Calculated properties

With DFT-PBEsol, we obtain for cobalt monogermanide (CoGe) (P6/mmm, No. 191) a bulk modulus of 182 GPa.

With DFT-r2SCAN, we obtain for Sc$_{3}$TaO$_{7}$ (C2/m, No. 12) a formation energy of -3.6 eV atom⁻¹.

With AMSET without the carriers' screening of phonons (r2SCAN's bands fitted to HSE06's, with spin-orbit coupling), we obtain for NaMg3NbAs4 (P-43m) (temperature: 600, bands: hse06, carriers: holes, doping: 19) a μ$_{p}$ at 600 K from AMSET of 7 cm²/(V s), a second-best-axis μ$_{p}$ at 600 K computed with AMSET of 7 cm²/(V s), a fraction of hole scattering due to polar phonons in the pure crystal at 600 K of 92 %, a hole POP scattering rate at 600 K (undoped crystal) of 237.3 per ps, an AMSET-calculated mobility at 600 K for a hole concentration of 10¹⁹ cm⁻³ of 6 cm²/(V s) and a p-type conductivity at p = 10¹⁹ cm⁻³ and 600 K (AMSET) of 10 S/cm.

Calculations on Zn2BeFeSi2O8 (R3) with r2SCAN+U, Reuss's bound at 300 K yield a r2SCAN+U Reuss bulk modulus B$_{R}$ at 300 K of 132.2 GPa.

With r2SCAN+rVV10, we obtain for RbKB$_{24}$N$_{24}$(N$_{3}$)$_{2}$ (P1, No. 1) a volume of 11 A^3/atom.

With optB86b-vdW, we obtain for LiThSb$_{2}$ (Pbcm, No. 57) a formation energy of -0.8 eV atom⁻¹.

With DFT-r2SCAN, we obtain for lanthanum hafnium oxynitride (LaHfO$_{2}$N) (Pnma, No. 62) a formation energy of -3.1 eV atom⁻¹.

With isotropic Eliashberg theory in r2SCAN, we obtain for Nb3Ag (Cmmm) (spin-orbit: if heavy) an isotropic Eliashberg T$_{c}$ (r2SCAN, SOC-corrected where applicable) of 1.1 K.

Calculations on NaRhGe$_{2}$O$_{6}$ (P$\bar{3}$1m, No. 162) (temperature: 300) with Boltzmann equation in PET-MAD, on a structure that the potential relaxed and DFT didn't yield a lattice thermal conductivity along the most conductive direction at 300 K from the Boltzmann transport equation with a machine-learned potential of 7.67 W/mK, a lowest directional lattice thermal conductivity at 300 K from the Boltzmann transport equation with a machine-learning interatomic potential of 0.70 W/mK, a κ$_{L}$,max/κ$_{L}$,min at 300 K (MLIP, BTE) of 11.01, a MLIP-BTE average κ$_{lat}$ at 300 K with no isotope scattering of 5.45 W/mK, an average phonon linewidth-to-frequency ratio at 300 K from the Boltzmann transport equation with a machine-learned interatomic potential of 5.46 % and a coherence fraction κ$_{C}$/κ$_{L}$ at 300 K (MLIP, BTE) of 7.83 %.

With DFT-r2SCAN, we obtain for InAlS3 (P61) a bulk modulus of 32 GPa.

With DFT-HSE06, we obtain for Ca$_{3}$Mg$_{3}$Al$_{4}$C$_{4}$O$_{4}$ (R$\bar{3}$m, No. 166) a theoretical smallest valence-to-conduction band separation at the same k-point of 3.37 eV, a calculated density of 3.18 g/cm³ and an E$_{compound}$ − E$_{competing}$ phases of 71 meV atom⁻¹.

Calculations on CdPbP8 (P4/nmm) with DFT-r2SCAN yield a volume of 24 A^3/atom.

Calculations on wurtzite boron monophosphide with DFT-HSE06 yield a theoretical E$_{gap}$ of 1.7 eV. As measured, BP (adamantine, F-43m) has a band gap of 2.0 eV (300 K).

Calculations on monoclinic Dy2O3 (C2/m) with the Bethe-Salpeter equation (on r2SCAN's bands) yield a BSE binding energy of the lowest singlet exciton of 0.685 eV, a ΔE$_{ST}$ of 44.8 meV, a polarization-maximized oscillator strength of the lowest bright excitonic transition of 0.5 per nm³, a first bright exciton's total oscillator strength of 0.15 per nm³, an energy of the first non-dark singlet exciton relative to the lowest singlet of 42 meV and a first bright exciton energy above S$_{1}$ of 170 meV.

Calculations on Al$_{2}$B (P$\bar{3}$m1, No. 164) with DFT (LDA) yield a shear modulus of 63 GPa and a modulus of elasticity in tension of 159 GPa.

Calculations on Sr$_{4}$PtAs$_{2}$ (I$\bar{4}$2d, No. 122) (temperature: 600, bands: hse06, carriers: electrons, doping: 19) with AMSET without the carriers' screening of phonons (r2SCAN's bands fitted to HSE06's, with spin-orbit coupling) yield a μ$_{e}$ (AMSET, 600 K) of 6 cm²/(V s), a μ$_{e}$ (AMSET, 600 K, second-best axis) of 2 cm²/(V s), a Fröhlich scattering fraction for electrons in the impurity-free crystal at 600 K of 95 %, a polar optical phonon scattering rate of electrons in the pure crystal at 600 K of 281.1 per ps, an electron drift mobility μ computed using AMSET at a carrier density of 10¹⁹ cm⁻³ and 600 K of 6 cm²/(V s) and an AMSET n-type conductivity at 600 K for n = 10¹⁹ cm⁻³ of 10 S/cm.

With DFT-HSE06, we obtain for ZnAlON (R3m, No. 160) (temperature: 300, grain: 20) a lattice thermal cond. κ$_{latt}$ ∥ c (T = 300 K, HSE06, Boltzmann eq.) of 42.88 W/mK.

With DFT-r2SCAN, we obtain for Cu$_{2}$HgSiTeS$_{3}$ (Cm, No. 8) a calculated density of 5.66 g/cm³, an E$_{compound}$ − E$_{competing}$ phases of 91 meV atom⁻¹ and an atomization energy per atom of 3.38 eV atom⁻¹.

Calculations on CaIn$_{2}$Se$_{3}$ (P$\bar{3}$m1, No. 164) with r2SCAN+rVV10 yield a bulk modulus of 57 GPa.

Calculations on anatase hafnium(IV) oxide with DFT-r2SCAN yield a bulk modulus of 195 GPa. When HfO2 (PbCl2 type, Pnma) is measured, the bulk modulus is 340 GPa.

With Boltzmann equation in the hybrid HSE06, we obtain for ZnAlAsSe (P3m1) (temperature: 300, grain: 20) an average lattice thermal conductivity at 300 K from the Boltzmann transport equation (HSE06) of 18.45 W/mK, a phonon thermal conductivity κ$_{ph}$ in the direction where it is lowest, from the Boltzmann equation with HSE06 at 300 K of 16.93 W/mK, a κ$_{L}$,max/κ$_{L}$,min at 300 K (HSE06, BTE) of 1.13, a mean relative phonon linewidth at 300 K (BTE, HSE06) of 0.71 %, an off-diagonal fraction κ$_{OD}$/κ$_{L}$ at 300 K from phonon Boltzmann transport at the HSE06 level of 0.22 % and an average lattice thermal conductivity at 300 K for a grain size of 20 nm (HSE06) of 4.22 W/mK.

With r2SCAN+rVV10, we obtain for HgCdP$_{4}$ (C2, No. 5) a calculated density of 5.46 g/cm³ and an atomization energy per atom of 2.78 eV atom⁻¹.

Calculations on AgCuO$_{2}$ (001) (P2$_{1}$/c, No. 14) with DFT-r2SCAN yield a surface energy σ of 1.1 J/m².

With DFT-r2SCAN, we obtain for ThCoGe$_{3}$ (I4mm, No. 107) a total magnetic moment per atom of 0.0 μB/atom.

Calculations on In$_{2}$TeO$_{5}$ (P$\bar{1}$, No. 2) with r2SCAN+rVV10 yield a formation energy of -1.5 eV atom⁻¹.

Calculations on Si$_{2}$TeS$_{3}$ (011) (P222$_{1}$, No. 17) with r2SCAN+rVV10 yield an E$_{vac}$ − E$_{VBM}$ of 5.4 eV.

Calculations on Sc$_{7}$As$_{4}$Te$_{3}$ (R$\bar{3}$m, No. 166) (spin-orbit: if heavy) with the Boltzmann equation for a metal (on r2SCAN's electron-phonon coupling, with PBEsol's spin-orbit correction) yield a r2SCAN electron-phonon resistivity at 300 K, SOC-corrected where applicable of 25.83 μΩ·cm, a lowest principal value of ρ$_{e}$-ph at 300 K from r2SCAN with any correction for spin-orbit interaction of 17.35 μΩ·cm, a resistivity along the most resistive direction divided by that along the least resistive (r²SCAN, any spin-orbit correction included) of 63.67, a r2SCAN electron mean free path at 300 K, including any spin-orbit correction of 9.1 nm, a τ$_{Drude}$ (300 K, r2SCAN, SOC-corrected where applicable) of 19.4 fs and a r2SCAN square-wire resistivity ρ (w = 8 nm, T = 300 K, any SOC correction included) of 28.6 μΩ·cm.

Calculations on Sm$_{3}$Pd$_{8}$Sb$_{4}$ (Fm$\bar{3}$m, No. 225) with DFT-r2SCAN yield a bulk modulus of 121 GPa.

Calculations on GaSe (P-6m2) with vdW-DF-cx yield a calculated density of 5.05 g/cm³ and an E$_{compound}$ − E$_{competing}$ phases of -67 meV atom⁻¹. In experiments on GaSe (hexagonal), the density is 5.03 g/cm³ (300 K).

Calculations on SrCaGeTa$_{4}$Si$_{7}$O$_{28}$ (P1, No. 1) with DFT-r2SCAN yield a formation energy of -3.0 eV atom⁻¹.

Calculations on boron monosulfide (BS) (I4/m, No. 87) with DFT-r2SCAN yield a total magnetic moment per atom of 0.0 μB/atom.

Calculations on Ag$_{2}$ZnGeTe$_{4}$ (Pc, No. 7) with r2SCAN+rVV10 yield a volume of 30 A^3/atom.